At the RPBE-D3//r²SCAN+rVV10 level, benzotriazole adsorbed on amorphous SiO2 with 4.1 F per nm² (intact molecule, surface coverage 0.69 nm^-2) (remark: not checked against measurements; one small patch, and a learned potential made the glass; the surface is metastable, as it has a lower form) shows an adsorption energy (negative if bound) of -0.71 eV.